DFT results

Calculations on Sr₆SSe₃Te₂ in C2/m, monoclinic with r2SCAN yield a V/N of 32.6 Å3/atom.

Calculations on Na₂CdBr₄ (sodium cadmium bromide) in Cmmm, orthorhombic with PBEsol yield a V/N of 29.0 Å3/atom.

With r2SCAN, we obtain for BaLi₂SiSTe₂Se in Cm, monoclinic a V/N of 27.6 Å3/atom.

Calculations on BaSrAgSb in F-43m with r2SCAN yield a V/N of 33.8 Å3/atom.

With HSE06, we obtain for Sr2IrBiO6 in P-1 (remark: not the ground state; doubtful) a V/N of 14.3 Å3/atom.

Calculations on intermetallic NiAu₂In in I4/mmm, tetragonal with r2SCAN yield a V/N of 16.4 Å3/atom.

With r2SCAN, we obtain for Ti8MoWRh6 in I4/mmm a V/N of 15.0 Å3/atom.

With EAM (force field), we obtain for Ti2Ta in P6/mmm a V/N of 18.1 Å3/atom.

Calculations on PbSn₂HgTe₄ (lead tin mercury telluride) in Pmmm, orthorhombic with r2SCAN yield a V/N of 31.9 Å3/atom.

With r2SCAN, we obtain for Co₁₁Pb₄Si (cobalt lead silicide) in Pm3̄m, cubic (remark: doubtful) a V/N of 13.9 Å3/atom.

Calculations on intermetallic CoPtCu₂ in I4/mmm, tetragonal with EAM (force field) yield a V/N of 11.8 Å3/atom.

With SevenNet-l3i5 (machine-learned potential), we obtain for HfTi₂AlN (hafnium titanium aluminum nitride) in Cmcm, orthorhombic a V/N of 14.9 Å3/atom.